compound  space group  system  theory  remark  result
GaP  F-43m  C on P's site at the coherent twin boundary on (111), a rotation twin, charge -1  HSE06 on r²SCAN geometries (VASP)  not checked against measurements; uncertain by about 0.005 eV from the potential step across the fault  segregation energy (on the site nearest the fault plane, negative if bound, from the side of the polar fault on which the guest's energy is lower) 0.033 eV; segregation energy (on the lowest site near the fault, negative if bound, from the side of the polar fault on which the guest's energy is lower) 0.001 eV
chlorine incorporated at one Al lattice site 2.9 Å beneath the NiAl(100) surface (Al-terminated)  -  -  r²SCAN+rVV10 on rescaled rev-vdW-DF2 geometries  the same calculation in rev-vdW-DF2 missed its lab check on pure metals; run without spin, though it may be magnetic  segregation energy (from the like site 5.7 Å deep, negative if this site is favored) -0.49 eV
WSi2  I4/mmm  Si vacancy at the stacking fault on (110), with a shift of 1/4[1-11]  RPBE on r²SCAN geometries  not checked against measurements  segregation energy (on the site nearest the fault plane, negative if bound) -0.707 eV
aluminum (Al)  Fm-3m  tantalum replacing aluminum at the intrinsic stacking fault on the (111) plane  RPBE on rescaled r²SCAN geometries (VASP)  not checked against measurements; the reference site may not be converged  segregation energy (on the site nearest the fault plane, negative if bound) -0.056 eV
copper (Cu)  Fm-3m  platinum on a copper site at a coherent twin boundary (CTB) on (111)  RPBE on r²SCAN geometries  not checked against measurements  segregation energy (on the site nearest the fault plane, negative if bound) 0.005 eV; segregation energy (on the lowest site near the fault, negative if bound) -0.003 eV
ruthenium aluminide (RuAl)  Pm-3m  Cr_Ru at the unstable stacking fault (USF) of the [001](110) slip system  RPBE on r²SCAN geometries  not checked against measurements; the straight path's top, though a path that relaxes sideways is lower  segregation energy (on the site nearest the fault plane, negative if bound) -0.076 eV; segregation energy (on the lowest site near the fault, negative if bound) -0.053 eV
single W_Si defect in the first atomic layer of Co/Si-terminated CoSi(100)  -  -  rev-vdW-DF2  this method missed its lab check on pure metals  segregation energy (from the like site 4.4 Å deep, negative if this site is favored) 0.17 eV
rhodium metal (Rh)  Fm-3m  W_Rh at the unstable stacking fault along the 1/6[11-2] slip path on (111)  PBEsol on r²SCAN geometries  not checked against measurements  segregation energy (on the site nearest the fault plane, negative if bound) 0.066 eV; segregation energy (on the lowest site near the fault, negative if bound) -0.136 eV
AlN  P63mc  Sb on Al's site at the inversion domain boundary of the type IDB* on (10-10), charge 0  HSE06 on r²SCAN geometries  not checked against measurements  segregation energy (on the site nearest the fault plane, negative if bound) -0.061 eV
Mo substituting for one Sc atom in the outermost atomic layer of Sc-terminated ScSi(010)  -  axes c < a < b  r²SCAN+rVV10 on rescaled rev-vdW-DF2 geometries  the same calculation in rev-vdW-DF2 missed its lab check on pure metals; reference state: run without spin, though it may be magnetic  segregation energy (from the like site 4.8 Å deep, negative if this site is favored) 0.30 eV
ruthenium metal (Ru)  P63/mmc  lithium on a ruthenium site at a coherent twin boundary (CTB) on (10-12)  PBEsol on r²SCAN geometries  not checked against measurements; the reference site may not be converged  segregation energy (on the tighter site in the fault plane, negative if bound) -0.619 eV
silicon carbide (SiC)  F-43m  germanium on a silicon site at a coherent twin boundary (CTB) on (111), ortho-twin, in the 0 charge state  PBEsol on r²SCAN geometries  not checked against measurements  segregation energy (on the site nearest the fault plane, negative if bound) -0.018 eV
Mo  Im-3m  La on Mo's site at the top of the slip by 1/2[1-11] on (110)  r2SCAN meta-GGA  not checked against measurements; the reference site may not be converged  segregation energy (on the site nearest the fault plane, negative if bound) -1.323 eV; change in the fault energy per 1% of sites (estimated for a dilute random solution) -64.3 mJ/m²
Sn in place of one Ir atom 0.8 Å below the Si-terminated IrSi(011) surface  -  axes b < a < c, Sn relaxes off the site  RPBE on rescaled rev-vdW-DF2 geometries  the same calculation in rev-vdW-DF2 missed its lab check on pure metals; reference state: a whole plane shifted sideways, so it may depend on the slab's size; reference state: metastable, as a structure with a displaced host atom lies lower  segregation energy (from the like site 3.5 Å deep, negative if this site is favored) -1.63 eV
tungsten (W)  Im-3m  In_W at the unstable stacking fault along the 1/2[11-1] slip path on (112)  PBEsol on r²SCAN geometries  not checked against measurements  segregation energy (on the site nearest the fault plane, negative if bound) -0.967 eV
AlAs  F-43m  O on As's site at the antiphase boundary on (110), after sliding sideways from the ideal structure, charge +1  PBEsol on r²SCAN geometries  not checked against measurements; the reference site may not be converged; the charge may not stay on the guest  segregation energy (on the site nearest the fault plane, negative if bound) -0.653 eV
osmium (Os)  P63/mmc  carbon interstitial at the I_2 intrinsic stacking fault on the (0001) plane  r2SCAN meta-GGA  not checked against measurements  segregation energy (on the lowest site in the fault, negative if bound) -1.998 eV
boron phosphide (BP)  F-43m  tellurium on a phosphorus site at a coherent twin boundary (CTB) on (111), ortho-twin, in the +1 charge state  HSE06 on r²SCAN geometries (VASP)  not checked against measurements; uncertain by about 0.005 eV from the potential step across the fault  segregation energy (on the site nearest the fault plane, negative if bound, from the side of the polar fault on which the guest's energy is lower) -0.052 eV
Hf occupying a single Si vacancy 2.6 Å below the MnP-type RhSi(011) surface with Si termination  -  b < a < c setting  r²SCAN+rVV10 on rescaled rev-vdW-DF2 geometries  the same calculation in rev-vdW-DF2 missed its lab check on pure metals; reference state: a whole plane shifted sideways, so it may depend on the slab's size  segregation energy (from the like site 4.2 Å deep, negative if this site is favored) -1.02 eV
gallium(III) nitride (GaN)  F-43m  boron replacing gallium at the intrinsic stacking fault on the (111) plane, charge state 0  r2SCAN meta-GGA  not checked against measurements  segregation energy (on the site nearest the fault plane, negative if bound) 0.009 eV; segregation energy (on the lowest site near the fault, negative if bound) -0.003 eV; change in the fault energy per 1% of sites (estimated for a dilute random solution) 1.0 mJ/m²
hafnium (Hf)  P63/mmc  P substituting for Hf at the I2 intrinsic stacking fault on (0001)  PBEsol on r²SCAN geometries  not checked against measurements  segregation energy (on the site nearest the fault plane, negative if bound) -0.438 eV
Pt  Fm-3m  Sc on Pt's site at the intrinsic stacking fault on (111)  RPBE on r²SCAN geometries  not checked against measurements  segregation energy (on the site nearest the fault plane, negative if bound) -0.087 eV; segregation energy (on the lowest site near the fault, negative if bound) -0.107 eV
gold (Au)  Fm-3m  arsenic replacing gold at the intrinsic stacking fault on the (111) plane  r²SCAN (VASP)  not checked against measurements  segregation energy (on the site nearest the fault plane, negative if bound) -0.074 eV
O_Rh defect 2.3 Å beneath the Al/Rh-terminated (110) surface of RhAl  -  oxygen relaxes away from the ideal site  rev-vdW-DF2  this method missed its lab check on pure metals; metastable, as the impurity lies over 1 eV lower away from the site; reference state: run without spin, though it may be magnetic  segregation energy (from the like site 4.3 Å deep, negative if this site is favored) -0.45 eV
Ir  Fm-3m  Co on Ir's site at the coherent twin boundary on (111)  PBEsol on r²SCAN geometries  not checked against measurements; this method finds another magnetic state  segregation energy (on the site nearest the fault plane, negative if bound) -0.121 eV
boron arsenide (BAs)  F-43m  selenium on an arsenic site at a coherent twin boundary (CTB) on (111), ortho-twin, in the +1 charge state  HSE06 on r²SCAN geometries (VASP)  not checked against measurements; uncertain by about 0.005 eV from the potential step across the fault  segregation energy (on the site nearest the fault plane, negative if bound, from the side of the polar fault on which the guest's energy is lower) 0.022 eV; segregation energy (on the lowest site near the fault, negative if bound, from the side of the polar fault on which the guest's energy is lower) -0.003 eV
Ta  Im-3m  Rh on Ta's site at the coherent twin boundary on (112), after sliding sideways from the ideal structure  PBEsol on r²SCAN geometries  not checked against measurements  segregation energy (on the site nearest the fault plane, negative if bound) 0.109 eV; segregation energy (on the lowest site near the fault, negative if bound) 0.116 eV
silicon (Si)  Fd-3m  carbon on a silicon site at a coherent twin boundary (CTB) on (111), charge state 0  HSE06 on r²SCAN geometries (VASP)  not checked against measurements  segregation energy (on the site nearest the fault plane, negative if bound) 0.037 eV; segregation energy (on the lowest site near the fault, negative if bound) -0.003 eV
one Al atom filling a single Zr vacancy 1.1 Å beneath the Si-terminated (021) facet of ZrSi2  -  axes c < a < b  r²SCAN+rVV10 on rescaled rev-vdW-DF2 geometries  the same calculation in rev-vdW-DF2 missed its lab check on pure metals; reference state: metastable, as a structure with a displaced host atom lies lower  segregation energy (from the like site 4.6 Å deep, negative if this site is favored) -1.16 eV
indium(III) phosphide (InP)  F-43m  As_P at the (110) APB, after in-plane rigid-body translation from the ideal configuration, in the 0 charge state  r2SCAN meta-GGA  not checked against measurements; the reference site may not be converged  segregation energy (on the site nearest the fault plane, negative if bound) 0.028 eV; segregation energy (on the lowest site near the fault, negative if bound) 0.017 eV
Al3Sc  Pm-3m  Al on Sc's site at the antiphase boundary on (111), with a shift of 1/2[1-10]  PBEsol on rescaled r²SCAN geometries (VASP)  not checked against measurements; the reference site may not be converged  segregation energy (on the site nearest the fault plane, negative if bound) -0.735 eV
boron nitride (BN)  F-43m  germanium on a nitrogen site at a coherent twin boundary (CTB) on (111), ortho-twin, in the -1 charge state  r2SCAN meta-GGA  not checked against measurements  segregation energy (on the site nearest the fault plane, negative if bound, from the side of the polar fault on which the guest's energy is lower) -0.152 eV